{"formula": "bimolecular oxidative-addition reaction between W(CO)₅(g) and HBr(g) producing WHBr(CO)₅(g)", "xc": "ωB97X-D3(BJ)", "Hirshfeld charge on the W in the first reactant [e]": 0.13, "Br-H distance (reacting bond in the second reactant) [Å]": 1.42, "Br-H Mayer bond order (reacting bond in the second reactant)": 0.99, "Hirshfeld charge on the Br in the second reactant [e]": -0.10}